First-principles data

| Compound | Case | Functional | Remark | Result |
|---|---|---|---|---|
| N_O near the a-SiO2/a-InGaZnO4 interface (model 2) | a-InGaZnO4 side of interface 1, d = 6.4 Å | HISS | one site in one model; a metastable level in HSE06; a nearby site is lower; a lower state of another sort isn't counted; includes a wider rearrangement of the stack; the same calculation in HSE06 missed its lab check | Et − Ev (+2/+1), a-InGaZnO4 2.15 eV; Et − Ev (+1/0), a-InGaZnO4 2.14 eV |
| near-interfacial V_O in an amorphous Al2O3/InGaZnO4 bilayer, both layers amorphous | a-Al2O3 side of interface 2, d = 5.1 Å | DFT-HSE06 | one site in one model; one charge is only metastable; this method missed its lab check | Et − Ev (+1/0), a-InGaZnO4 3.10 eV |